First-principles data

Al$_4$NiIr$_2$Ru (P4mm), Cu substituting for Ir (CuIr) (14-fold site), 1 in 8 / r2SCAN+SOC / density of states within about 0.4 eV of the Fermi level: 0.292 states/eV per atom